PBEsol predicts that LiNbOsPb [F-43m] has a static k value of 49.5. Experimentally, unstrained SiC (3C, F-43m) has a static permittivity of 9.7 (298 K). r²SCAN+D4 predicts that 3C-silicon carbide (+2.25% shear strain between [110] and [001]) has a static k value of 9.8.